| crystal | symmetry | case | method | remark | result |
|---|---|---|---|---|---|
| monoclinic O2Zr | No. 14 | nitrogen–vacancy complex (N_O–v_O), charge +1, on the O site with 3 Zr at 2.05 to 2.16 Å and the O site with 4 Zr at 2.15 to 2.27 Å, atom: O with 4 Zr at 2.04 to 2.32 Å, 4.1 Å from the defect | r2SCAN ΔSCF | such values missed their lab check | ΔE_B(O 1s) relative to the same site in the perfect lattice 0.51 eV; ΔE_B(O 1s) relative to the perfect-crystal O site average 0.73 eV; initial-state contribution to the O 1s core-level shift relative to the same site in the perfect crystal 0.50 eV; final-state term of the O 1s CLS (referenced to the equivalent site in the defect-free bulk) 0.01 eV |
| amorphous phase of In-Ga-Zn-O with 1:1:2 cation stoichiometry | - | In atom (neighbours O at 2.09, 2.16, 2.16, 2.31 and 2.57 Å; nearest metal Ga at 3.18 Å; 2.05 Å from the defect) with the most spin in its sphere at an O vacancy holding one H (charge 0; as H on metal; the missing O was bonded to 1 In, 1 Ga and 2 Zn; nearest metals In at 2.0 Å, In at 2.0 Å, Zn at 2.1 Å, Ga at 2.6 Å and Zn at 3.3 Å) | LAK on r2SCAN geometries | not checked against measurements; a learned potential made the glass; it may ionize in a larger cell; the isotropic part lacks core polarization; this form is never the stable one in HSE06 | isotropic part of the ¹¹⁵In hyperfine tensor 1980 MHz; smallest-magnitude eigenvalue of the In-115 hyperfine matrix 1923 MHz; principal value of A(¹¹⁵In) with the second-largest magnitude 1928 MHz; principal value of A(¹¹⁵In) with the largest magnitude 2090 MHz |
| gaseous Rh(PF3)2 | - | name: bis(trifluorophosphine)rhodium | B2GP-PLYP-D3(BJ)//ωB97X-D3(BJ) | not checked against measurements | IE_v 8.44 eV; adiabatic IE 7.56 eV; electron affinity at the fixed neutral geometry 2.10 eV; EA_adiab 2.85 eV |
| t-Hf0.5Zr0.5O2 (101) slab in vacuum (P42/nmc, 5 cation layers) | - | orientation given in the axes of a 3.6 × 3.6 × 5.2 Å cell, Hf planes alternating with Zr planes, 3 HCl per surface, in-plane cell area 45 Å² | r2SCAN+rVV10 | not checked against measurements; it may have no barrier to the lower form; sensitive to the arrangement of H; only metastable | mean bond length of oxygen with 4 cation neighbours on the face of lower vacuum level E_vac 2.19 Å; avg. O Bader charge (bound to 4 cations, lower-E_vac face) -1.32 e; average bond length d of OH with 3 cation neighbors on the lower-vacuum-level side 2.27 Å; mean Bader charge on OH coordinated to 3 cations on the lower-vacuum-level side -0.70 e; ⟨d(H2O–cation)⟩ for H2O bound to 1 cation (lower-vacuum-level surface) 2.24 Å; average H2O Bader charge on the termination with the lower vacuum level (species bound to 1 cation) 0.01 e |
| *BBB → *B2 + *B on C54-TiSi2(111) (Si-terminated) | - | - | RPBE//rev-vdW-DF2 | not checked against measurements; the surface itself rearranges | reaction energy with each species adsorbed separately -0.24 eV |
| TiNiSi-type LaPtSn | No. 62 | DFT-r2SCAN optimised structure, b_0 < a_0 < c_0 | r2SCAN + Boltzmann transport with a constant mean free path | not checked against measurements | transverse ordinary magnetoresistance Δρ/ρ_0 (three-axis mean, B × mean free path = 100 T·nm) 2.4 %; transverse ordinary magnetoresistance Δρ/ρ_0 (three-axis mean, B × mean free path = 1000 T·nm) 51 %; relative resistivity change from orbital motion in a longitudinal magnetic field, averaged over three axes at Bℓ = 100 T nm 1.2 %; relative resistivity change from orbital motion in a longitudinal magnetic field, averaged over three axes at Bℓ = 1000 T nm 22 % |
| Si-terminated bare CoSi2(111) surface (outermost trilayer Si-Co-Si) | - | C atom (bonded to 3 H and C; one of 4 alike) of intact adsorbed Si(OEt)4, θ = 0.91 nm⁻² | r2SCAN ΔSCF on r2SCAN+rVV10 geometries | not checked against measurements; the hole is probably overscreened in this small cell | core-level C 1s binding-energy shift (relative to C bonded to 3 H and C in gaseous Si(OEt)4, after adding the adsorbate-free surface's work function) -0.01 eV; final-state (screening) part of the C 1s shift (relative to C bonded to 3 H and C in gaseous Si(OEt)4, after adding the adsorbate-free surface's work function) -1.85 eV |
| amorphous Hf2Si | - | melt-quenched | r2SCAN on PBEsol geometries | not fully relaxed; a learned potential made the glass | electronic DOS N(ε_F) per atom 0.66 states/(eV atom); energy above the I4/mcm crystal 0.337 eV/atom |
| bare monoclinic HfO2(-111) | - | surface Hf atom (bonded to 6 O, and to N of the adsorbate; 1.2 Å below the adsorbate-free surface's top heavy atom) beside reacted SiMe3(NHSiMe3) (split into C3H9Si (on O) and C3H10NSi (on Hf)), coverage 0.76 per nm² | PBEsol ΔSCF on r2SCAN+rVV10 geometries | its lab check passed, but had no case like this; its calibration, in a metal, may not carry over; other products may be lower; less sure for a transition metal in a compound | Hf 4f7/2 XPS binding energy referred to the vacuum level of the surface before adsorption and calibrated to a single measured peak 20.93 eV |
| gas-phase reaction Si(CH3)3(OCH(CH2N(CH3)2)(CH3)) → Si(CH3)3(OCHCH3) + CH3N(CH2)CH3 | - | - | rev-vdW-DF2//PBE0-D3(BJ) | not checked against measurements | reaction enthalpy at 298 K 297.2 kJ mol⁻¹ |
| bare Mo(110) | - | C atom (bonded to 3 H and Al; one of 2 alike) of intact adsorbed AlMe2Cl, coverage 0.89 per nm² | RPBE ΔSCF on r2SCAN+rVV10 geometries | not checked against measurements; at best metastable, as a reacted form is lower | C 1s binding energy shift relative to C bonded to 3 H and Al in gas-phase AlMe2Cl, with the work function of the adsorbate-free surface added -1.92 eV |
| bare W(110) surface | - | reaction Hf(NMe2)4 → C8H23HfN4* + H* (by C-H scission; Hf(NMe2)4 = tetrakis(dimethylamido)hafnium), 1.13 nm² supercell | r2SCAN+rVV10 | - | partial charge of the reacting W atom at the transition state from Bader analysis 0.18 e; partial charge of the reacting C atom at the transition state from Bader analysis 0.16 e; partial charge of the reacting H atom at the transition state from Bader analysis -0.15 e |
| 3C-GaP | - | native gallium interstitial (Ga_i), charge +2, spin 1/2, about Td symmetry, nucleus: P with 4 Ga at 2.33 to 2.37 Å, 4.57 Å from the atom with the most spin, mean of 12 alike | r2SCAN on HSE06 geometries | - | spin density integrated over the atom's Voronoi cell 0.007 electrons |
| gas-phase dissociative electron attachment e⁻ + PH2(OSiMe3) → PH(OSiMe3) + H⁻ | - | - | r2SCAN-D4//ωB97X-D3(BJ) | not checked against measurements | thermochemical threshold E_th(0 K) 2.42 eV |
| corundum (Al2O3) | - | osmium on the aluminum site (Os_Al), spin magnetic moments of 1 and 0 μB in charge states 0 and -1, respectively | HISS | such values missed their lab check | emission linewidth at 0 K for electron capture by the 0 charge state 0.71 eV; emission linewidth at 0 K for hole capture by the -1 charge state 0.74 eV |
| gaseous ZnMe(SMe) | - | name: (methanethiolato)(methyl)zinc | ωB97M-V//ωB97X-D3(BJ) | not checked against measurements; the ion is at best metastable | EA_adiab -0.02 eV; vertical detachment energy of the anion 0.92 eV |